Re/h-BN free-standing monolayer with a pentagon-heptagon grain boundary, tilt angle 21.8°, homoelemental B-B bonds (one Re atom) by rev-vdW-DF2 on r²SCAN+rVV10 geometries (remark: not checked against measurements; assumes that the spin changes freely) → energy barrier for penetration through the sheet from above, measured from the landing site 1.68 eV, out-of-plane diffusion barrier across the sheet from the bottom side, from the landing site 1.36 eV
gas-phase dissociation InH2(NHMe) → InH2 + NHMe by r²SCAN-D4//ωB97X-D3(BJ) (remark: not checked against measurements) → BDE at 0 K 2.73 eV
bare W(110), tetrakis(dimethylamido)hafnium adsorbed on a full inhibitor layer of chlorotrimethylsilane (bound by SiMe3Cl → SiC3H9* + Cl*; 2.0 per nm²), 1.48 nm² cell, gas at 10 Pa by transition-state theory on rev-vdW-DF2//r²SCAN+rVV10 (remark: not checked against measurements; the inhibitors move aside, over an unknown barrier; with estimated vibrations) → log10 θeq of the intact molecule at 250 °C, neglecting reactions -8.1
gas-phase reaction SnH3I → SnH2 + HI by transition-state theory on ωB97M-V//PBE0-D3(BJ) (remark: not checked against measurements) → decadic logarithm of k∞ in s⁻¹ at a temperature of 200 °C -7.0, decadic logarithm of k∞ in s⁻¹ at a temperature of 300 °C -3.3, decadic logarithm of k∞ in s⁻¹ at a temperature of 400 °C -0.7
polar orthorhombic (Pca21) HfO2 with Al on 12.5% of the cation sites and F on 6.25% of the anion sites, stress-free, one quasi-random Hf28Al4O60F4 cell by r²SCAN+rVV10 (remark: a more distorted form of the stress-free polar phase is lower) → calculated density 9.708 g/cm^3, effective frequency of the polar phonons 296 cm-1
sinoite (Si2N2O), substitutional aluminum on the silicon site (Al_Si), lowest-energy structure taken separately for each charge by HSEsol (remark: not checked against measurements) → acceptor ionization energy (-1/0) 0.72 eV, pressure dependence of the (0/-1) level above EV, d(ET − EV)/dP 15 meV/GPa, d(EC − ET)/dp, 0/-1 level 44 meV/GPa
gaseous MoI5⁺, triplet, rearranged, cation of: molybdenum pentaiodide by r²SCAN-D4//ωB97X-D3(BJ) (remark: the singlet is spin-contaminated, so the true gap is probably about twice this; a ground state's spin is unsure) → E(singlet) − E(triplet) 0.05 eV
gaseous Zn(OH)(dmap), name: (1-dimethylamino-2-propoxo)(hydroxo)zinc by ωB97M-V//ωB97X-D3(BJ) → contribution of oxygen 2p atomic orbitals to the molecular orbital that loses an electron on vertical ionization 74 %, contribution of hydrogen 1s atomic orbitals to the molecular orbital that loses an electron on vertical ionization 12 %, contribution of carbon 2p atomic orbitals to the molecular orbital that loses an electron on vertical ionization 7 %, root-mean-square (RMS) radius of the orbital from which the electron is removed in vertical ionization 1.5 angstrom
gaseous Al(EtCp)Me2, name: (ethylcyclopentadienyl)dimethylaluminium by PBE0-D3(BJ)//ωB97X-D3(BJ) (remark: not checked against measurements) → first vertical ionization energy 7.66 eV, adiabatic IE 7.47 eV
free-standing HfO2 slab (parent phase: tetragonal P42/nmc, orientation: (101), cation layers: 5), 3.6 × 3.6 × 5.2 Å cell setting, surface peroxide formed by adding 1 O per face per 45 Å² cell by r²SCAN+rVV10 (remark: not checked against measurements) → CN_eff (cation layer 1 from the surface, two-face average) 6.2, CN_eff (cation layer 2 from the surface, two-face average) 7.1, CN_eff (cation layer 3 from the surface, two-face average) 7.0
single Mn atom on freestanding 1H-WS2 monolayer with an S divacancy formed by removing the top and bottom S atoms of one column by RPBE on r²SCAN+rVV10 geometries (remark: not checked against measurements; assumes that the spin changes freely) → energy barrier for passing through the monolayer from the landing site 3.91 eV
amorphous In-Ga-Zn oxide (In:Ga:Zn = 2:1:3), O vacancy holding one H (charge 0; as H on metal; the missing O was bonded to 2 In and 2 Zn; nearest metals Zn at 1.9 Å, In at 2.0 Å, Zn at 2.0 Å, In at 2.5 Å and In at 3.5 Å) by HSE06 on r²SCAN geometries (remark: not checked against measurements; a learned potential made the glass; it may ionize in a larger cell; this form is never the stable one in HSE06) → In, Ga and H hyperfine-induced ESR width (SD of the full spectrum about its centre) 563.8 mT, standard deviation of the complete electron paramagnetic resonance line shape from hyperfine coupling to all indium, gallium and hydrogen nuclei but the single largest contributor 17.1 mT, participation ratio P of the spin distribution (~160-atom cell, whole cell = 1) 0.030
gas-phase dissociative electron attachment e⁻ + LaCl2(NMe2) → LaCl(NMe2)⁻ + Cl by r²SCAN-D4//ωB97X-D3(BJ) (remark: not checked against measurements) → thermochemical reaction threshold ΔE(0 K) 4.51 eV
gaseous Ir(Me-amd)(cod), Me-amd: N,N'-dimethylacetamidinato, cod: 1,5-cyclooctadiene by ωB97M-V//PBE0-D3(BJ) → spin multiplicity of the ground state 1
4-atom Al cluster on the bare ZrN(100) surface, most favorable lying-down configuration by r²SCAN+rVV10 → minimum Al-Al interatomic distance in the cluster 3.05 angstrom, minimum distance to surface N atoms 2.00 angstrom, overall charge state of the cluster from Bader charge analysis 0.65 e, cluster-projected net spin moment, Hirshfeld scheme 0.0 Bohr magnetons, adhesion energy of the cluster to the support, without cluster relaxation energy (positive = attractive) 9.79 eV
titanium nitride TiN (space group Fm-3m, #225), randomly distributed N vacancies, 6% of N sites, equivalent to 2.9 per 100 total lattice sites by PBEsol → root-mean-square displacement of atoms from their ideal lattice positions 0.04 angstrom, largest principal strain against the perfect crystal at equal volume (in any cell, uncertain by up to 2 points) 0.2 %
am-InGaZnO4, O atom (neighbours Ga at 1.88 Å (which has 5 O), Zn at 2.00 Å (5 O), In at 2.10 Å (5 O), In at 2.17 Å (5 O)), quenched sample no. 1, free of defects, convolved with a 1 eV broadening function, energies calibrated on the observed peak of ZnO by r²SCAN with half a core hole (remark: not checked against measurements; a learned potential made the glass) → O K-edge XAS peak cross-section (1st of 2 peaks) 0.68 Mb, peak absorption cross section at the oxygen K edge (2nd peak out of 2) 1.32 Mb
an antiparallel bilayer of ZrSe2 in AbC AcB stacking, sites lettered from the bottom, anions in capitals, doped by two symmetric gates, carriers at 300 K, atoms held fixed by r²SCAN+rVV10 (remark: not checked against measurements; rough if the carriers fill a light pocket) → Fermi level relative to the valence band maximum at a hole density of 3×10¹³ cm⁻² -110 meV, Fermi level relative to the valence band maximum at a hole density of 1×10¹³ cm⁻² -39 meV, Fermi level relative to the valence band maximum at a hole density of 0.3×10¹³ cm⁻² 13 meV, Fermi-level offset EF − Ec at an n-type sheet carrier concentration of 0.3×10¹³ cm⁻² -56 meV, Fermi-level offset EF − Ec at an n-type sheet carrier concentration of 1×10¹³ cm⁻² -26 meV, Fermi-level offset EF − Ec at an n-type sheet carrier concentration of 3×10¹³ cm⁻² 6 meV
gaseous Ru(OSi(CH3)(OSiH3)2)Cp(CO)2 by ωB97X-D3(BJ) → electric dipole moment 4.64 D
BiF2(H2O)5+ = BiF2(OH)(H2O)2 + 2 H2O + H+ (aqueous) by r²SCAN-D4/SMD//B3LYP-D4 with no outer waters and a literature proton hydration energy (remark: the same calculation in ωB97M-V/SMD missed its lab check; the method's mean absolute error on like measurements is 4.0 log units) → pKa (25 °C) 0.7
gas-phase reaction Nb(NMe2)5 + HF → NbF(NMe2)4 + HNMe2 by PBE0-D3(BJ) (remark: not checked against measurements; the reactants first form a complex; the barrier from the reactants' complex may be much higher) → single-step enthalpy of the transition state relative to separated reactants at 298 K -47.7 kJ/mol, activation entropy at 298 K and 1 bar for a single step, relative to separated reactants -137 J/(mol K)
the gas-phase dissociative electron attachment e⁻ + BBr3(CO) → BBr2(CO) + Br⁻ by r²SCAN-D4//ωB97X-D3(BJ) (remark: not checked against measurements) → thermochemical reaction threshold ΔE(0 K) -0.73 eV
aqueous oxidation of the Si-B bond of SiH2(OH)-BH3⁻ (a cluster model of boron-doped silicon) by HO2⁻, concerted oxidation with 3 additional explicit waters, etchant concentration 1 mol L⁻¹ by ωB97M-V/SMD//B3LYP-D4 (remark: this method missed its lab check; continuum solvation is poor at so high a charge) → electronic part (gas phase) of the Gibbs activation barrier at 25 °C 271.4 kJ/mol, solvation contribution to the Gibbs free energy of activation (implicit solvent, 25 °C) -239.3 kJ/mol, ZPE contribution to ΔG‡ at 25 °C 6.6 kJ/mol, thermal enthalpy contribution to the Gibbs free energy of activation at 25 °C -0.3 kJ/mol, contribution of the entropy of activation to ΔG‡ at 25 °C (−TΔS‡) 49.4 kJ/mol
gallium nitride GaN (space group P6_3mc, #186), Ni_i at the ⟨c⟩ screw threading dislocation core, b = [0001], line direction [0001], lowest-energy core found, one defect every 10.4 Å along the line by r2SCAN → distance between nickel and its closest atom in the bulk, charge +1 1.84 angstrom, Lowdin charge of Ni, bulk defect in charge state +1 0.88 e, Hirshfeld magnetic moment of Ni in the bulk in charge state +1 0.73 Bohr magnetons
one Sn atom on an unsupported 1H-MoS2 monolayer in which a single Mo is replaced with Nb, as-landed position, N_sheet = 81 with PBC by HSE06+rVV10 on r²SCAN+rVV10 geometries → highest occupied level relative to vacuum on the atom side -4.93 eV, energy of the lowest unoccupied state referenced to the atom-side vacuum level -3.88 eV
gaseous c-C2H4O, name: ethylene oxide by ωB97X-D3(BJ) → Hirshfeld partial charge of each CH2 moiety 0.10 e, Hirshfeld charge of the oxygen atom -0.19 e
host In-O bond close to the interface of an amorphous Al2O3 film on amorphous InGaZnO4, 3.3 Å into the amorphous InGaZnO4 from interface 2, total charge 0, reaction: In-O + HF → In-F + H-O by HISS (remark: one path at one site in one model; the start was held apart, and is no minimum; the start is hardly a minimum; the path dips below its start; not checked against measurements) → ΔE = E_final − E_initial -0.84 eV
IrAl intermetallic (space group Pm-3m, #221), hydrogen trapped by the aluminum vacancy, H coordinated by 2 Ir by r2SCAN (remark: the real crystal is probably full of vacancies, unlike this ideal one; rough, from a coarse k-mesh) → relaxation volume -4.9 Å³
isolated F⁰–Nb⁰ atom pair, lowest unrestricted SCF solution located by scalar-relativistic PBE0 (remark: unlike r2SCAN's) → net number of unpaired electrons at 0.7 Å 0.00, net number of unpaired electrons at 1.1 Å 2, net number of unpaired electrons at 1.2 Å 2, net number of unpaired electrons at 1.5 Å 2
1H-WSe2 monolayer, free-standing, with one top-side Se point vacancy and one Fe atom, transition state for permeation through the layer by r²SCAN+rVV10 → E_def(sheet) 3.30 eV
clean Cu(111), NH3 adsorbed on a full inhibitor layer of aniline (bound by aniline → C6H6N* + ½ H2; 5.4 per nm²), cell footprint 1.48 nm² by r²SCAN+rVV10 (remark: the reference surface relaxed to a lower form) → d_min(N_molecule–Cu_surface) 1.98 angstrom, d_min(H_molecule–N_surface) 2.23 angstrom, Bader net charge of the adsorbate 0.11 e
methylated amorphous SiO2 as a model for SiOCH, with 2.8 Si–CH3 nm⁻² and 1.4 OH nm⁻², SiH2I2 adsorbed, cell footprint 1.45 nm² by transition-state theory on rev-vdW-DF2//r²SCAN+rVV10 (remark: not checked against measurements; one patch of a glass that a learned potential made; the slab may have a lower form) → Arrhenius activation energy of molecular desorption at 250 °C 0.44 eV, log10(k_des/s⁻¹) for molecular desorption at 150 °C 11.7, log10(k_des/s⁻¹) for molecular desorption at 250 °C 12.7